First-principles data

crystal  case  method  remark  result
amorphous Ta2O5 surface bearing 4.7 OH groups per nm²  reaction O-H* + MoCl5 → O-MoCl4* + HCl at a full inhibitor layer of acetylacetone (enol) (bound by Hacac + OH* → C5H7O2* + H2O; 3.1 per nm²), 1.27 nm² cell  r2SCAN+rVV10  not checked against measurements; one patch of a glass that a learned potential made; the slab has a lower form  TS energy relative to separated reactants 0.14 eV; ETS − EIS, with the adsorbed state as initial state (IS) 1.24 eV; shift of the transition-state energy by the inhibitor, inhibited less uninhibited surface, each at its best site 2.29 eV; energy change of reaction from isolated reactants to adsorbed products -1.28 eV; overall reaction energy, separated reactants to separated products -0.72 eV
organosilicate glass (SiCOH) with two methyl groups to three Si (modelled as Si27C18O45H54)  reaction Si-CH3 + H2 → Si-H + CH4 of one molecule with one Si-CH3 bond, mean over 3 typical bonds  rev-vdW-DF2 on r2SCAN+rVV10 geometries  barely checked against measurements; the glass is a bond-switching model; probably about 0.2 eV too low, to judge by coupled cluster on molecules  E(TS) − E(free molecule) − E(empty glass) 2.95 eV; reaction barrier measured from the molecule's most stable state beside the bond 3.05 eV
bare Cu(111)  reaction Hf(NEtMe)4 → C12H31HfN4* + H* (by C-H scission; Hf(NEtMe)4 = tetrakis(ethylmethylamido)hafnium) at a full inhibitor layer of ethanol (bound by EtOH → C2H5O* + ½ H2; 4.7 per nm²), 1.48 nm² cell  optB88-vdW//r2SCAN+rVV10  not checked against measurements; an unconfirmed saddle; the inhibitors move aside, over an unknown barrier  TS energy relative to separated reactants 0.85 eV; ETS − EIS, with the adsorbed state as initial state (IS) 1.81 eV; shift of the transition-state energy by the inhibitor, inhibited less uninhibited surface, each at its best site 1.77 eV
clean TiN(100) surface  reaction [CH3O]* + Ru(tmm)(CO)3 → [CH3O]Ru(tmm)(CO)2* + CO (Ru(tmm)(CO)3 = tricarbonyl(trimethylenemethane)ruthenium) at a full inhibitor layer of trimethoxy(propyl)silane (bound by Si(nPr)(OMe)3 → SiC5H13O2* + CH3O*; 1.7 per nm²), less one molecule per cell,, 1.78 nm² cell  r2SCAN+rVV10  not checked against measurements; a spectator ligand has slipped on or left its metal; from a constrained structure, not a true saddle  TS energy relative to separated reactants 0.36 eV; ETS − EIS, with the adsorbed state as initial state (IS) 2.05 eV
amorphous TiO2 surface bearing 4.1 OH groups per nm²  reaction HfCp(NMe2)3 → Hf(C5H5)(NMe2)2* + NMe2* (HfCp(NMe2)3 = (cyclopentadienyl)tris(dimethylamido)hafnium), 1.46 nm² cell  optB88-vdW//r2SCAN+rVV10  r2SCAN+rVV10 missed its lab check on barriers; a higher saddle may lie on the way; one patch of a glass that a learned potential made  TS energy relative to separated reactants -1.78 eV
amorphous SiO2 with 4.1 OH per nm²  reaction O-[C5H15N2Si]* + HfCl4 → O-HfCl3* + [C5H15N2Si]Cl at a full inhibitor layer of tris(dimethylamino)(methyl)silane (bound by SiMe(NMe2)3 + H* → SiC5H15N2* + C2H7N; 1.4 per nm²), less one molecule per cell,, 1.45 nm² cell  r2SCAN+rVV10  not checked against measurements; one patch of a glass that a learned potential made; the slab has a lower form  TS energy relative to separated reactants 0.39 eV; ETS − EIS, with the adsorbed state as initial state (IS) 1.87 eV; energy change of reaction from isolated reactants to adsorbed products -0.49 eV; overall reaction energy, separated reactants to separated products 0.58 eV
β-Si3N4(0001) with mixed OH/NH termination (6.0 and 6.0 groups per nm², respectively)  reaction O-H* + HfCl4 → O-HfCl3* + HCl at a full inhibitor layer of (dimethylamino)trimethylsilane (bound by SiMe3(NMe2) + H* → SiC3H9* + C2H7N; 2.0 per nm²), less one molecule per cell,, 1.50 nm² cell  rev-vdW-DF2//r2SCAN+rVV10  not checked against measurements; from a constrained structure, not a true saddle; the slab has a lower form  TS energy relative to separated reactants -0.19 eV; ETS − EIS, with the adsorbed state as initial state (IS) 1.41 eV; shift of the transition-state energy by the inhibitor, inhibited less uninhibited surface, each at its best site -0.48 eV
amorphous HfO2 surface bearing 6.7 OH groups per nm²  reaction O-[C5H13O2Si]* + HfCp(NMe2)3 → O-Hf(C5H5)(NMe2)2* + [C5H13O2Si]NMe2* (HfCp(NMe2)3 = (cyclopentadienyl)tris(dimethylamido)hafnium) at a full inhibitor layer of trimethoxy(propyl)silane (bound by Si(nPr)(OMe)3 + H* → SiC5H13O2* + CH4O; 2.5 per nm²), less one molecule per cell,, 1.19 nm² cell  HSE06-D3(BJ)//r2SCAN+rVV10  not checked against measurements; a higher saddle may lie on the way; an unconfirmed saddle; one patch of a glass that a learned potential made  TS energy relative to separated reactants 0.99 eV; ETS − EIS, with the adsorbed state as initial state (IS) 2.13 eV
bare Mo(110)  reaction MoO2Cl2 → MoOCl2* + O* at a full inhibitor layer of hexanethiol (bound by HexSH → C6H13* + S* + ½ H2; 2.6 per nm²), 1.54 nm² cell  rev-vdW-DF2//r2SCAN+rVV10  not checked against measurements; from a constrained structure, not a true saddle; other bonds change too; the inhibitors move aside, over an unknown barrier  TS energy relative to separated reactants -2.23 eV; shift of the transition-state energy by the inhibitor, inhibited less uninhibited surface, each at its best site 2.42 eV
amorphous Al2O3 surface bearing 7.2 OH groups per nm²  reaction [C2H5O]* + Ru(tmm)(CO)3 → [C2H5O]Ru(tmm)(CO)2* + CO (Ru(tmm)(CO)3 = tricarbonyl(trimethylenemethane)ruthenium) at a full inhibitor layer of ethanol (bound by EtOH + OH* → C2H5O* + H2O; 5.4 per nm²), 1.11 nm² cell  rev-vdW-DF2//r2SCAN+rVV10  not checked against measurements; one patch of a glass that a learned potential made; the slab has a lower form  TS energy relative to separated reactants 1.72 eV; ETS − EIS, with the adsorbed state as initial state (IS) 2.19 eV; energy change of reaction from isolated reactants to adsorbed products 1.68 eV; overall reaction energy, separated reactants to separated products 1.69 eV
silicon (100) surface, 2×1 dimer reconstruction, with one hydrogen atom on each dimer atom  reaction RuO4 → RuO3* + O* (with further changes of bonds, opening one of the surface's Si-Si bonds, with one of its O inserted into a bond of the surface), 1.18 nm² cell  rev-vdW-DF2//r2SCAN+rVV10  r2SCAN+rVV10 missed its lab check on barriers; a higher saddle may lie on the way; a spin crossing wasn't calculated; a structure isn't fully relaxed; an unconfirmed saddle; other bonds change too; the path was followed in a higher electronic state  TS energy relative to separated reactants -3.49 eV; highest barrier measured from an on-path minimum 0.28 eV
hydroxylated m-ZrO2(-111) surface (4.5 bridging OH/nm²)  reaction O-H* + HfCl4 → O-HfCl3* + HCl at a full inhibitor layer of ethanol (bound by EtOH + OH* → C2H5O* + H2O; 4.5 per nm²), less one molecule per cell,, 1.33 nm² cell  r2SCAN+rVV10  not checked against measurements; from a constrained structure, not a true saddle; the true top may be higher  TS energy relative to separated reactants -2.18 eV; ETS − EIS, with the adsorbed state as initial state (IS) 0.78 eV; shift of the transition-state energy by the inhibitor, inhibited less uninhibited surface, each at its best site 0.18 eV